Calculated properties

[HSEsol] Hg7Zn24GeSe32 (Cm): calculated band gap with spin-orbit coupling = 1.11 eV, density = 6.08 g/cm³, energy above competing phases = 25 meV/atom
[r²SCANh] PbMg11Zn24O36 (Fmm2): calculated band gap with spin-orbit coupling = 2.10 eV, density = 5.07 g/cm³, energy above competing phases = 66 meV/atom
[HSEsol] ScGa15Te8Se32 (I-4): calculated band gap with spin-orbit coupling = 2.19 eV, density = 5.34 g/cm³, energy above competing phases = 18 meV/atom
[HSE06 hybrid DFT] Gd7LuMo12O48 (Cm): calculated band gap with spin-orbit coupling = 5.02 eV
[r²SCANh] Mg3Zn12SnSe16 (I-4m2): calculated band gap with spin-orbit coupling = 0.89 eV, density = 4.80 g/cm³, energy above competing phases = 55 meV/atom
[r²SCANh] Bi24Ga7AsO48 (Cm): calculated band gap with spin-orbit coupling = 2.65 eV, density = 8.41 g/cm³, energy above competing phases = 76 meV/atom
[r²SCANh] Al16C8SeS7 (I-4): calculated band gap with spin-orbit coupling = 2.51 eV, density = 2.82 g/cm³, energy above competing phases = 3 meV/atom
[r²SCANh] Bi3ScTa12O36 (Cm): calculated band gap with spin-orbit coupling = 4.08 eV, density = 8.68 g/cm³, energy above competing phases = 31 meV/atom